DFT results

| Crystal | Space group | Theory | Remark | Formation energy from the elements [eV per atom] |
|---|---|---|---|---|
| tetragonal AlScZr | No. 107 | DFT (PBEsol) | - | -0.31 |
| triclinic CoFe₃In₄Ti₈ | No. 1 | r2SCAN meta-GGA | - | -0.17 |
| monoclinic Nb₃O₁₀V | No. 6 | r²SCAN+rVV10 | - | -2.79 |
| CaPd2Zn2 | I4/mmm | r2SCAN meta-GGA | - | -0.61 |
| monoclinic CoCu₄In₆Ir | No. 12 | N12 | doubtful: it includes the strain energy of another functional's geometry | 0.00 |
| half-Heusler NiSbSc | - | PET-OMat-S (machine-learned potential) | - | -0.88 |
| monoclinic Bi₃SbSc₆Te₂ | No. 5 | SOGGA | doubtful: it includes the strain energy of another functional's geometry | -0.91 |
| A15 GeNb₃ | - | TM | - | -0.40 |
| Hf2Ti2Ni4Si3Ge | Cm | DFT-LDA | doubtful: it includes the strain energy of another functional's geometry | -0.82 |
| tetragonal SnV₇ | No. 139 | r²SCAN+SOC | doubtful: it includes the strain energy of another functional's geometry | -0.05 |
| Hf5TiPdSb | Pmm2 | LAK | doubtful: it includes the strain energy of another functional's geometry | -0.18 |
| tetragonal CrNi₅Zn₄ | No. 123 | DFT (PBEsol) | - | -0.20 |
| CaAlSi | I41md | r2SCAN meta-GGA | - | -0.44 |
| rhombohedral C₇Si₄Ti₃ | No. 160 | r²SCAN+D3(BJ)-ATM+SOC | - | -0.28 |
| rhombohedral AlP₃ | No. 166 | r²SCAN+rVV10 | - | -0.25 |
| orthorhombic BiGaSr | No. 62 | HSE06 hybrid DFT | doubtful: it includes the strain energy of another functional's geometry | -0.63 |
| orthorhombic Ag₂Cu₃Zn | No. 65 | DFT (PBEsol) | - | 0.03 |
| PdNi2Sn4 | R-3m | GAM | doubtful: it includes the strain energy of another functional's geometry | -0.17 |
| monoclinic BaGa₄O₇ | No. 15 | SevenNet-l3i5 (machine-learned potential) | - | -2.08 |
| monoclinic Au₃Sn₂Sr | No. 12 | DFT-LDA | doubtful: it includes the strain energy of another functional's geometry | -0.47 |
| tetragonal CuPt₂ | No. 139 | LDA+SOC | - | -0.08 |
| monoclinic AsBi₆Sb₂Sn₃ | No. 12 | optPBE-vdW | - | 0.08 |
| monoclinic O₆SrTa₂ | No. 12 | r²SCAN+rVV10 | - | -3.27 |
| monoclinic Ag₂F₄RuS₂ | No. 12 | DFT-LDA | - | -1.24 |
| Sc5SeS5 | C2/m | HSE06 hybrid DFT | doubtful: it includes the strain energy of another functional's geometry | -2.07 |
| rhombohedral Co₂CuSn₄ | No. 166 | r²SCAN+rVV10 | - | 0.04 |
| trigonal AlO₃Si | No. 162 | r2SCAN meta-GGA | - | -2.99 |
| tetragonal CaFeMnSi₂ | No. 119 | DFT (PBEsol) | - | -0.48 |
| hexagonal FeGa₆Zn₂ | No. 189 | DFT (PBEsol) | - | 0.00 |
| orthorhombic AlAsGaN | No. 31 | HSE06 hybrid DFT | doubtful: it includes the strain energy of another functional's geometry | -0.62 |
| orthorhombic F₅InTi | No. 44 | HSE06 hybrid DFT | doubtful: it includes the strain energy of another functional's geometry | -3.06 |
| orthorhombic AlAs₃In₂ | No. 36 | r²SCAN+rVV10+SOC | doubtful: it includes the strain energy of another functional's geometry | -0.43 |